First-principles data

| crystal | symmetry | case | functional | volume [Å³ per atom] |
|---|---|---|---|---|
| rhombohedral Sn₄SSeTe₂ | R3m | - | r2SCAN+rVV10+SOC | 28.7 |
| GaBrI2 | P-1 | at 4 GPa | HSE06+D3 | 31.3 |
| cubic Cu₄AuZr | F4̄3m | -0.8% biaxial strain in the (111) plane | EAM (force field) | 13.7 |
| tetragonal ordered InP₀.₈Sb₀.₂ | I4̄m2 | -3% biaxial strain in the (001) plane | LDA | 25.9 |